Calculations on β-quartz silicon(IV) oxide (-1.6% biaxial strain in the (0001) plane) with PBEsol yield a strain energy of 3.348 meV per atom and an average in-plane stress (tensile positive) of -2.237 GPa.
With LDA, we obtain for Sr3MgPtO6 (R-3c) (-1.6% uniaxial strain along [1-100]) a strain energy of 2.005 meV per atom and a uniaxial stress σ (positive in tension) of -2.969 GPa.
With optB88-vdW, we obtain for T′-La2CuO4 (I4/mmm) (+2.25% shear strain between [100] and [001]) a strain energy of 1.006 meV per atom and a shear component of the stress tensor of 1.050 GPa.
Calculations on CaCoSi2O6 pyroxene (+2% uniaxial strain along [010], other dimensions held) with rigid-ion Morse (force field) yield a strain energy of 2.157 meV per atom and a uniaxial stress σ (positive in tension) of 2.997 GPa.
With PET-OMat-S (machine-learned potential), we obtain for α-manganese monotelluride (No. 194) (-1.5% uniaxial strain along [0001]) (remark: doubtful: it relaxed to a cell whose proportions differ from the given one's by over 8%) a strain energy of 0.782 meV per atom and a uniaxial stress σ (positive in tension) of -0.803 GPa.
With PET-OMAD-S (machine-learned potential), we obtain for RuAgO3 (Fd-3m) (+1% uniaxial strain along [111]) a strain energy of 0.725 meV per atom and a uniaxial stress σ (positive in tension) of 1.886 GPa.
With PBEsol, we obtain for tantalum(III) nitride (No. 189) (+2% biaxial strain in the (0001) plane) a strain energy of 18.86 meV per atom and an average in-plane stress (tensile positive) of 13.26 GPa.
Calculations on MnCo (Pm-3m) (+3% biaxial strain in the (111) plane, other dimensions held) with PET-OMat-S (machine-learned potential) yield a strain energy of 26.32 meV per atom and an average in-plane stress (tensile positive) of 12.45 GPa.